r²SCAN predicts that LaRhPN in P4/nmm has a number of 3p electrons per phosphorus atom in filled states of 2.9, a barycentre of the filled part of the P 3p band referenced to the Fermi energy of -5.96 eV, a number of 2p electrons per nitrogen atom in filled states of 4.0 and a barycentre of the filled part of the N 2p band referenced to the Fermi energy of -4.65 eV.
r2SCAN+rVV10 gives Rb$_{2}$ReBr$_{5}$F in I4mm an in-plane electron effective mass m*$_{ab}$ of 6.5 m_e.
r2SCAN+rVV10 gives BaY$_{4}$Te$_{6}$ in Cmcm an electric field gradient V$_{zz}$ at Ba of 7.77 ×10²¹ V/m², a (V$_{xx}$ − V$_{yy}$)/V$_{zz}$ at the Ba site of 0.33, an unsigned quadrupole coupling constant (QCC) of Ba of 44.4 MHz and a highest Ba NQR frequency of 22.6 MHz.
r2SCAN+U gives Ca$_{2}$MnV$_{2}$O$_{8}$·2H$_{2}$O in P$\bar{1}$ an average volume per atom of 10.9 Å^3/atom.